Task: estimate the r2SCAN result for the (11-20) surface of CaCu2Si (space group R-3m) (4.1 Å film).
Answer: density of states within about 0.2 eV of the Fermi level 0.292 states/eV per atom

Task: estimate the r2SCAN result for Pd6Au5Al(001) surface (space group Immm) (6.2 Å thick film).
Answer: density of states within about 0.2 eV of the Fermi level 0.419 states/eV per atom

Task: estimate the r2SCAN result for SrCaSi4 (space group P-3m1).
Answer: density of states within about 0.2 eV of the Fermi level 0.158 states/eV per atom

Q: What does vdW-DF-cx give for inverse Heusler Mn2CoGe?
A: The density of states within about 0.2 eV of the Fermi level is 0.832 states/eV per atom, the mean Fermi velocity is 1.260 10⁵ m/s, the spin polarisation near the Fermi level is 96.11 % and the largest spin moment on one atom is 2.525 μB.

Q: What does HISS give for the (110) surface of FePt4Pd (space group P4/mmm) (7.7 Å film)?
A: The density of states within about 0.2 eV of the Fermi level is 0.302 states/eV per atom, the spin polarisation near the Fermi level is -13.35 % and the largest spin moment on one atom is 3.725 μB.

Task: estimate the PBEsol result for V2WSi6(001) surface (space group C222) (19.1 Å thick film).
Answer: density of states within about 0.2 eV of the Fermi level 0.656 states/eV per atom

Q: What does HSE06 give for PdAu2Sn2Sb2(110) surface (space group C2/m) (11.9 Å thick film)?
A: The density of states within about 0.2 eV of the Fermi level is 0.295 states/eV per atom.

Task: estimate the r2SCAN result for Sc2TiZn3 (space group P4/mmm).
Answer: density of states within about 0.2 eV of the Fermi level 0.835 states/eV per atom

Task: estimate the r2SCAN+SOC result for NbPd2Al3 (space group P4/mmm).
Answer: density of states within about 0.2 eV of the Fermi level 0.302 states/eV per atom

Task: estimate the r2SCAN result for Ti2Ta2Zn(100) surface (space group Fmmm) (6.9 Å thick film).
Answer: density of states within about 0.2 eV of the Fermi level 1.300 states/eV per atom

Q: What does PBEsol give for Ca2CuO3(100) surface (space group Immm) (6.5 Å thick film)?
A: The density of states within about 0.2 eV of the Fermi level is 0.252 states/eV per atom.

Q: What does r2SCAN give for NaBa2RuO6 (space group Fm-3m)?
A: The density of states within about 0.2 eV of the Fermi level is 0.458 states/eV per atom, the spin polarisation near the Fermi level is 94.51 % and the largest spin moment on one atom is 0.611 μB.

Q: What does HISS give for Sr2MgIn2(100) surface (space group P4/mbm) (15.8 Å thick film)?
A: The density of states within about 0.2 eV of the Fermi level is 0.598 states/eV per atom.

Task: estimate the PBEsol result for the (100) surface of La2NBi (space group P4/nmm) (11.9 Å film).
Answer: density of states within about 0.2 eV of the Fermi level 0.225 states/eV per atom

Q: What does PBEsol give for FeCo2Pt(100) surface (space group I-4m2) (3.6 Å thick film)?
A: The density of states within about 0.2 eV of the Fermi level is 1.179 states/eV per atom, the spin polarisation near the Fermi level is -65.12 % and the largest spin moment on one atom is 3.041 μB.

Task: estimate the BEEF-vdW result for the (10-10) surface of ScRu3Sn2 (space group P-3m1) (7.8 Å film).
Answer: density of states within about 0.2 eV of the Fermi level 0.747 states/eV per atom